Calculated properties

1. Cs5NiPt3 (P-62m): r2SCAN density 6.00 g/cm³, cohesive energy 2.68 eV/atom
2. Ti2W3C3 (R-3m, rhombohedral): r2SCAN density 12.09 g/cm³, energy above competing phases 131 meV/atom, cohesive energy 7.44 eV/atom, states at Fermi level 0.48 per eV per atom
3. BaMgSn2Se6 (I4/mcm, tetragonal): r2SCAN density 4.43 g/cm³, energy above competing phases 22 meV/atom, cohesive energy 3.57 eV/atom
4. InTiIrO5 (P-1): r2SCAN+U density 7.61 g/cm³, energy above competing phases 166 meV/atom
5. Ag2Zn3SiAs4 (Pbca, orthorhombic): r2SCAN+rVV10 density 6.18 g/cm³, cohesive energy 2.85 eV/atom
6. ZnO (Cmcm, orthorhombic): r2SCAN density 6.49 g/cm³, energy above competing phases 122 meV/atom, cohesive energy 3.67 eV/atom; vs measured: ZnO (P63mc): cohesive energy = 728.18 kJ/mol (enthalpy of atomisation at 298.15 K); ZnO (hexagonal, P63mc): density = 5606 kg/m³, or 5.606 g/cm³ (293 K)
7. Ti3O5 (P21/c): r2SCAN+U density 4.25 g/cm³, energy above competing phases 11 meV/atom; vs measured: Ti3O5 (high-temperature monoclinic (anosovite-like), C2/m): density = 4.11 g/cm³ (298 K, X-ray density, metastable at room temperature)
8. PaNiAg4 (P21/m, monoclinic): r2SCAN density 11.43 g/cm³, energy above competing phases 21 meV/atom, cohesive energy 3.84 eV/atom, states at Fermi level 0.43 per eV per atom
9. Mg5Si (P4/nmm, tetragonal): r2SCAN density 1.88 g/cm³, energy above competing phases 38 meV/atom, cohesive energy 2.27 eV/atom, states at Fermi level 0.24 per eV per atom
10. InSi3N5 (Cc, monoclinic): r2SCAN density 4.35 g/cm³, energy above competing phases 140 meV/atom, cohesive energy 5.36 eV/atom
11. Mg3N2 (Pn-3m), no spin: r2SCAN density 2.67 g/cm³, cohesive energy 3.43 eV/atom; vs measured: Mg3N2 (Ia-3): density = 2.712 g/cm³ (298 K), cohesive energy = 439.58 kcal/mol, or 3.8124 eV per atom (0 K)
12. MgAu (I41/amd, tetragonal): r2SCAN density 10.58 g/cm³, energy above competing phases 59 meV/atom, cohesive energy 3.12 eV/atom, states at Fermi level 0.19 per eV per atom
13. Fe2SiO4 (I-42d, tetragonal): r2SCAN+U density 4.11 g/cm³, energy above competing phases 30 meV/atom; vs measured: Fe2SiO4 (olivine, Pnma): density = 4404 kg/m³ (298 K)
14. YBO3 (Pnma, orthorhombic): r2SCAN density 4.09 g/cm³, energy above competing phases 44 meV/atom, cohesive energy 7.10 eV/atom
15. Cu2PSe4 (I-42m): r2SCAN+rVV10 density 5.12 g/cm³, cohesive energy 3.40 eV/atom, states at Fermi level 0.944 per eV per atom
16. Ba2HfIrO6 (R-3m): r2SCAN density 8.64 g/cm³, energy above competing phases 0 meV/atom, cohesive energy 6.22 eV/atom, states at Fermi level 0.22 per eV per atom
17. TiTa4Se2S6 (P63/mmc): r2SCAN+rVV10 density 7.79 g/cm³, energy above competing phases -5 meV/atom, cohesive energy 6.10 eV/atom, states at Fermi level 0.29 per eV per atom
18. VMoS4F (P1): r2SCAN+rVV10 density 3.86 g/cm³, energy above competing phases 61 meV/atom, cohesive energy 4.75 eV/atom, states at Fermi level 0.10 per eV per atom
19. TiVB4 (P6/mmm): r2SCAN density 4.84 g/cm³, energy above competing phases 4 meV/atom, cohesive energy 6.63 eV/atom, states at Fermi level 0.31 per eV per atom
20. Bi2Se3 (R-3c): r2SCAN+rVV10 density 7.03 g/cm³, cohesive energy 3.00 eV/atom; vs measured: Bi2Se3 (R-3m): density = 7.7 g/cm³ (293 K), cohesive energy = 2.62 eV per atom (heats of formation)
21. 2H-WSeS (P63mc, hexagonal): r2SCAN+rVV10 density 8.45 g/cm³, energy above competing phases 7 meV/atom, cohesive energy 5.48 eV/atom
22. ZrNb3Fe8 (P3m1): PBEsol density 8.91 g/cm³, energy above competing phases 17 meV/atom, states at Fermi level 1.23 per eV per atom
23. Sc3Se5 (C2/m): r2SCAN+rVV10 density 4.58 g/cm³, cohesive energy 5.09 eV/atom
24. Cd3Fe9O16 (Cc, monoclinic): r2SCAN+U density 5.58 g/cm³
25. V3W5Cu2 (P-1, triclinic): r2SCAN density 13.91 g/cm³, energy above competing phases 24 meV/atom, cohesive energy 6.22 eV/atom, states at Fermi level 0.46 per eV per atom
26. YMg3AsP2 (P63/mmc, hexagonal): r2SCAN+rVV10 density 3.01 g/cm³, energy above competing phases 234 meV/atom, cohesive energy 3.72 eV/atom
27. YbYI5 (C2/m, monoclinic): r2SCAN+rVV10 density 5.21 g/cm³, energy above competing phases 10 meV/atom, cohesive energy 3.64 eV/atom
28. LuInF6 (Fm-3m, cubic): r2SCAN density 4.52 g/cm³, energy above competing phases 41 meV/atom, cohesive energy 5.06 eV/atom
29. NiSc3O6 (Pa-3): r2SCAN+U density 4.23 g/cm³, energy above competing phases 80 meV/atom
30. Ga2IrO5 (R-3m): r2SCAN density 6.68 g/cm³, energy above competing phases 254 meV/atom, cohesive energy 4.78 eV/atom, states at Fermi level 0.34 per eV per atom
31. rhombohedral AlF3: r2SCAN density 3.24 g/cm³, cohesive energy 5.43 eV/atom; vs measured: density = 3.197 g/cm³ (293 K), cohesive energy = 2067.5 kJ/mol (298.15 K, enthalpy of atomisation at 298 K)
32. Ag2PtZrO5 (P4/mcc, tetragonal): r2SCAN density 7.90 g/cm³, energy above competing phases 206 meV/atom, cohesive energy 4.78 eV/atom, states at Fermi level 0.36 per eV per atom